Simulation summary

MS-PBEl gives Zr<sub>2</sub>MoAu in P4/mmm a density of states within about 0.2 eV of the Fermi level of 0.780 states/eV per atom and a mean Fermi velocity of 4.028 10⁵ m/s.

TPSS predicts that FeCuN in P4/nmm (under 12 GPa) has a net magnetic moment of 0.71 μB/atom.

r2SCAN gives Al<sub>3</sub>GaO<sub>6</sub> in Cm a volume of 9.7 Å³/atom.

rVV10 gives NbSn<sub>2</sub>PtS<sub>8</sub> in P2/m a volume of 22.3 Å³/atom.

LDA gives ZrTi<sub>3</sub> in Cmcm a density of states within about 0.2 eV of the Fermi level of 1.296 states/eV per atom.

In the lab, AgInSe2 (I-42d) shows a formation enthalpy of -241.8 kJ/mol. PET-OMat-S (machine-learned potential) gives silver indium selenide in R3m a formation energy of -0.36 eV/atom.

HSE06 gives FeIn in P6/mmm a volume of 19.5 Å³/atom.

PBEsol gives HfTaZrSi<sub>6</sub> in P2 (cell parameters taken from HfTaVSi<sub>6</sub>) a density of states within about 0.2 eV of the Fermi level of 0.251 states/eV per atom.